According to GFN1-xTB (tight binding), Ga4ZnMgO8 (F-43m, No. 216) ((110) biaxial strain, ε = -1.2%) has an energy relative to the unstrained cell of 1.782 meV/atom and a mean in-plane stress, positive in tension of -2.145 GPa.
At the PET-OMat-S (machine-learned potential) level, La2Sb (I4/mmm) (-1% biaxial strain in the (001) plane) shows an energy relative to the unstrained cell of 1.717 meV/atom and a mean in-plane stress, positive in tension of -0.853 GPa.
According to SevenNet-l3i5 (machine-learned potential), kesterite-type SnNiCu2S4 ((001) biaxial strain, ε = -2.25%) has an energy relative to the unstrained cell of 3.204 meV/atom and a mean in-plane stress, positive in tension of -1.185 GPa.
At the PET-OMAD-S (machine-learned potential) level, β-pyrochlore Os2CsO6 ((001) biaxial strain, ε = -3%) shows an energy relative to the unstrained cell of 21.31 meV/atom and a mean in-plane stress, positive in tension of -7.994 GPa.
At the PET-OMat-S (machine-learned potential) level, TiFe3Co2 (Cmmm) (-2% biaxial strain in the (010) plane) shows an energy relative to the unstrained cell of 9.048 meV/atom and a mean in-plane stress, positive in tension of -6.304 GPa.
At the PET-OMat-S (machine-learned potential) level, MoVTaC2 (R3m, No. 160) (+4.5% uniaxial deformation along [1-100]) shows an energy relative to the unstrained cell of 23.58 meV/atom and a uniaxial stress, positive in tension of 14.28 GPa.
According to PBE+D4, Zn2Cd2S3Se (P3m1, No. 156) (under uniaxial strain of +1.5% in the [0001] direction, other dimensions fixed) has an energy relative to the unstrained cell of 1.744 meV/atom and a uniaxial stress, positive in tension of 1.681 GPa.
According to PET-MAD-S 1.6 (machine-learned potential), Ga3AlSb4 (Amm2) (-2% uniaxial strain along [010]) has an energy relative to the unstrained cell of 2.680 meV/atom and a uniaxial stress, positive in tension of -1.513 GPa.
According to GFN1-xTB (tight binding), GeSi5N8 (Pm, No. 6) (+1.6% uniaxial deformation along [100]) has an energy relative to the unstrained cell of 1.853 meV/atom and a uniaxial stress, positive in tension of 3.254 GPa.
At the PET-MAD-S 1.6 (machine-learned potential) level, La2ZnP2Te (P-6m2, No. 187) ((0001) biaxial strain, ε = +1.5%) shows an energy relative to the unstrained cell of 3.596 meV/atom and a mean in-plane stress, positive in tension of 1.143 GPa.
According to PET-MAD-S 1.6+D3(BJ) (machine-learned potential), Bi8Te9 (R-3m) (+0.75% uniaxial strain along [11-20]) has an energy relative to the unstrained cell of 0.213 meV/atom and a uniaxial stress, positive in tension of 0.255 GPa.
According to Vashishta (force field), SiO2 (I-4m2, No. 119) ((100) biaxial strain, ε = -1.5%) has an energy relative to the unstrained cell of 1.488 meV/atom and a mean in-plane stress, positive in tension of -0.786 GPa.
At the LDA level, PbO (Pmn21) (-0.75% biaxial strain in the (010) plane) (remark: doubtful) shows an energy relative to the unstrained cell of 1.042 meV/atom and a mean in-plane stress, positive in tension of -1.325 GPa.
At the PBEsol level, SnSiO4 (C2) (+2% uniaxial strain along [001]) shows an energy relative to the unstrained cell of 0.362 meV/atom and a uniaxial stress, positive in tension of 0.512 GPa.
At the PBE level, Al2AsSb (R3m) (+2.4% biaxial strain in the (10-10) plane, other dimensions held) shows an energy relative to the unstrained cell of 12.66 meV/atom and a mean in-plane stress, positive in tension of 3.000 GPa.
According to PET-OMat-S (machine-learned potential), AlBNP (P3m1, No. 156) ((0001) biaxial strain, ε = -1%) has an energy relative to the unstrained cell of 2.946 meV/atom and a mean in-plane stress, positive in tension of -4.154 GPa.
At the PBE level, SnTiBa2O6 (P4/mmm, No. 123) ((100) biaxial strain, ε = -1.6%) shows an energy relative to the unstrained cell of 7.129 meV/atom and a mean in-plane stress, positive in tension of -5.071 GPa.
According to PBEsol, Li2SbNbO6 (R-3, No. 148) (-2% uniaxial deformation along [11-20]) has an energy relative to the unstrained cell of 2.901 meV/atom and a uniaxial stress, positive in tension of -4.446 GPa.
According to PET-OMat-S (machine-learned potential), CoNiCu2 (P4mm) (-2.4% biaxial strain in the (001) plane) has an energy relative to the unstrained cell of 8.657 meV/atom and a mean in-plane stress, positive in tension of -5.471 GPa.
At the PET-OMat-S+D3(BJ) (machine-learned potential) level, KBSi2O6 (P212121, No. 19) (-3% uniaxial deformation along [001]) shows an energy relative to the unstrained cell of 4.785 meV/atom and a uniaxial stress, positive in tension of -4.186 GPa.
At the PBEsol level, KLiBi2O6 (R32) (-1% uniaxial strain along [1-100]) shows an energy relative to the unstrained cell of 0.662 meV/atom and a uniaxial stress, positive in tension of -1.375 GPa.
At the PBEsol level, beta-Ga2O3 (C2/m) (+4.5% uniaxial strain along [100]) shows an energy relative to the unstrained cell of 8.935 meV/atom and a uniaxial stress, positive in tension of 6.244 GPa.
According to PBEsol, HgS (P63mc) (+1% uniaxial strain along [11-20]) has an energy relative to the unstrained cell of 0.334 meV/atom and a uniaxial stress, positive in tension of 0.424 GPa.
According to rev-vdW-DF2, BN (Fmm2, No. 42) (+2% uniaxial deformation along [010]) has an energy relative to the unstrained cell of 0.207 meV/atom and a uniaxial stress, positive in tension of 0.633 GPa.
At the PBEsol level, Pb8Se7Te (C2/m, No. 12) ((100) biaxial strain, ε = +1%) shows an energy relative to the unstrained cell of 1.197 meV/atom and a mean in-plane stress, positive in tension of 0.685 GPa.
At the PET-OMAD-S (machine-learned potential) level, ZnMgO2 (P3m1, No. 156) (-1.6% uniaxial deformation along [11-20]) shows an energy relative to the unstrained cell of 1.150 meV/atom and a uniaxial stress, positive in tension of -1.944 GPa.
At the PET-OMAD-S (machine-learned potential) level, wurtzite LiF ((0001) biaxial strain, ε = +1%) shows an energy relative to the unstrained cell of 0.452 meV/atom and a mean in-plane stress, positive in tension of 0.685 GPa.
At the GFN1-xTB (tight binding) level, NiCo3Si8 (R-3m, No. 166) ((0001) biaxial strain, ε = -1%) shows an energy relative to the unstrained cell of 1.925 meV/atom and a mean in-plane stress, positive in tension of -2.236 GPa.
According to PBEsol, In5P4Sb (R3m, No. 160) (-3% biaxial strain parallel to (0001), zero out-of-plane strain) has an energy relative to the unstrained cell of 23.59 meV/atom and a mean in-plane stress, positive in tension of -4.935 GPa.
According to MACE-MPA-0 (machine-learned potential), AlGaIn2O6 (P-6m2, No. 187) ((0001) biaxial strain, ε = -0.5%) has an energy relative to the unstrained cell of 0.539 meV/atom and a mean in-plane stress, positive in tension of -1.500 GPa.
According to PET-OMat-S (machine-learned potential), NiLaSi (I41md, No. 109) ((001) biaxial strain, ε = -3%) has an energy relative to the unstrained cell of 10.14 meV/atom and a mean in-plane stress, positive in tension of -2.527 GPa.
According to rev-vdW-DF2, TaMo3S5Se3 (P3m1) (+3% biaxial strain in the (0001) plane, other dimensions held) has an energy relative to the unstrained cell of 23.93 meV/atom and a mean in-plane stress, positive in tension of 6.539 GPa.